Relaxed structures from a DFT study of the aqueous cleavage of the Al-N bond of Al(OH)2(H2O)-NH2 (a cluster model of AlN) by H3PO4; 3 further explicit waters

They can include metastable forms and fragments. Learned potentials proposed many of the starting structures.

The reactants' complex (1 Al, 15 H, 1 N, 10 O and 1 P atoms, singlet), relaxed in B3LYP-D4 in a continuum of water:
28
pbc="F F F"
O 1.329 -1.498 0.231
Al -0.396 -1.692 -0.197
O -1.49 -0.262 0.284
O -0.068 -0.746 -1.891
N -0.875 -2.529 1.592
O 1.022 2.528 0.842
P 1.67 1.984 -0.398
O 0.753 1.699 -1.574
O 2.556 0.707 -0.103
O 2.767 3.079 -0.827
O -1.923 1.782 -1.321
O -1.071 -3.094 -1.02
O -0.591 1.02 2.342
H 1.642 -1.882 1.061
H -1.719 0.473 -0.366
H 0.487 -1.217 -2.533
H 0.3 0.194 -1.818
H -1.877 -2.728 1.657
H -0.643 -1.945 2.401
H -1.213 1.603 2.803
H -1.228 0.218 1.141
H 2.042 -0.181 0.024
H -0.952 1.944 -1.435
H -2.255 2.537 -0.812
H -1.101 -3.078 -1.985
H 3.213 2.885 -1.668
H -0.397 -3.424 1.735
H 0.02 1.623 1.833

The products' complex (1 Al, 15 H, 1 N, 10 O and 1 P atoms, singlet), relaxed in B3LYP-D4 in a continuum of water:
28
pbc="F F F"
O 1.428 -2.379 -1.197
Al 0.103 -1.343 -0.77
O -0.101 -1.397 1.051
O -1.474 -1.663 -1.464
N -2.996 0.63 -1.35
O 0.531 0.298 -1.222
P 0.448 1.768 -0.708
O 0.682 2.662 -2.037
O -0.941 2.061 -0.169
O 1.595 2.106 0.203
O 2.1 -1.396 2.399
O 3.456 0.296 0.817
O -1.675 0.496 1.891
H 1.32 -3.335 -1.107
H -0.72 -0.701 1.457
H -1.897 -2.516 -1.302
H -2.536 -0.314 -1.441
H -3.81 0.568 -0.73
H -3.299 0.968 -2.268
H -2.281 1.282 -0.938
H -0.026 2.573 -2.696
H 2.674 -0.792 1.851
H 0.751 -1.426 1.61
H 2.535 -2.262 2.372
H 4.175 0.783 1.247
H 2.78 0.988 0.571
H -1.401 0.884 2.735
H -1.419 1.161 1.194

An intermediate (1 Al, 15 H, 1 N, 10 O and 1 P atoms, singlet), relaxed in B3LYP-D4 in a continuum of water:
28
pbc="F F F"
O 1.471 0.455 -1.055
Al 0.247 -0.997 -0.45
O 1.495 -1.477 0.989
O -1.082 -0.454 -1.827
N -1.068 -2.397 0.176
O 0.219 2.482 0.005
P -0.486 1.694 1.11
O -0.532 0.2 0.724
O -2.03 2.186 1.174
O 0.043 1.914 2.504
O 1.895 0.081 3.065
O 1.003 -2.192 -1.573
O -1.217 2.151 -2.263
H 1.122 1.351 -0.755
H 2.341 -1.869 0.723
H -1.19 0.527 -2.022
H -0.926 -0.89 -2.679
H -1.209 -3.138 -0.516
H -0.76 -2.859 1.035
H -2.096 2.544 -2.157
H 1.662 -0.882 1.786
H -2.483 2.133 0.316
H 1.201 0.789 2.931
H 1.651 -0.369 3.888
H 1.797 -1.908 -2.042
H 1.629 0.511 -2.01
H -1.991 -2.002 0.376
H -0.707 2.416 -1.452

An intermediate (1 Al, 15 H, 1 N, 10 O and 1 P atoms, singlet), relaxed in B3LYP-D4 in a continuum of water:
28
pbc="F F F"
O -0.985 -2.284 0.074
Al 0.53 -1.474 -0.243
O 1.418 -0.404 0.877
O 1.332 -1.455 -1.943
N 1.554 -3.143 0.195
O 1.202 1.987 -0.214
P 0.305 1.53 -1.454
O 1.162 0.984 -2.571
O -0.458 0.221 -0.851
O -0.664 2.617 -1.778
O -2.404 3.404 0.149
O -0.352 0.441 2.812
O -2.196 0.777 0.84
H -1.815 -1.811 -0.063
H 2.22 -0.737 1.305
H 1.079 -2.117 -2.607
H 1.323 -0.519 -2.372
H 2.57 -3.039 0.11
H 1.292 -3.924 -0.415
H 1.472 1.178 0.316
H 1.372 -3.458 1.152
H -1.238 0.464 -0.155
H -3.239 3.66 -0.27
H -1.785 3.206 -0.599
H 0.343 0.159 2.165
H -0.028 1.274 3.186
H -1.631 0.723 1.655
H -2.381 1.741 0.7

An intermediate (1 Al, 15 H, 1 N, 10 O and 1 P atoms, singlet), relaxed in B3LYP-D4 in a continuum of water:
28
pbc="F F F"
O 1.354 1.575 0.262
Al 0.938 -0.232 -0.331
O 1.959 -1.038 0.902
O 0.35 -1.949 -1.027
N 2.378 -0.119 -1.734
O -0.586 -0.25 0.955
P -2.152 0.402 1.095
O -2.226 1.246 -0.17
O -3.064 -0.805 1.104
O -2.115 1.195 2.382
O 0.32 2.318 2.54
O -2.17 -2.538 -0.735
O -0.282 0.582 -1.592
H 0.96 1.884 1.147
H 2.561 -0.464 1.392
H -0.635 -2.183 -0.929
H 0.851 -2.713 -0.698
H 2.752 -1.045 -1.96
H 2.078 0.296 -2.621
H 3.175 0.437 -1.411
H 0.235 3.28 2.62
H -2.678 -2.398 -1.549
H 1.203 2.295 -0.371
H -1.147 0.904 -1.118
H -0.616 1.965 2.536
H -2.562 -1.909 -0.064
H -0.33 -0.78 1.729
H -0.551 0.045 -2.354
